Calculated properties

PBEsol predicts that Ir_ad on Si-terminated IrSi(011) (MnP prototype) (bulk-terminated, minimum-surface-energy termination) (remark: the same calculation in r2SCAN missed its lab check on pure metals' adatoms; the perfect crystal would probably distort at 0 K; the crystal distorts easily, so it may depend on the cell; may not be converged with the cell's size) has an Ea of diffusion ⊥ [100], formation energy included, stoichiometric crystal at 300 °C of 2.72 eV.